Calculations on monoclinic barium tin oxide BaSnO2 [P21/c] with r2SCAN with spin–orbit coupling yield a valence-band spin splitting of 0.00 meV, a valence-band spin-splitting coefficient α of 0.00 eV Å, a conduction-band spin splitting of 0.00 meV and a k-linear conduction-band spin-splitting coefficient of 0.00 eV Å.